Simulation summary

crystal, symmetry, system, functional, remark, formation enthalpy [eV]
LiNiH3, Pm-3m, "neutral H vacancy, 40-atom cell, from the pure elements", r2SCAN+rVV10, -, 0.72
NaTlS₃, Cm, "neutral sodium vacancy, 30-atom supercell, referenced to the pure elements", optPBE-vdW, doubtful: it includes the strain energy of another functional's geometry, 2.43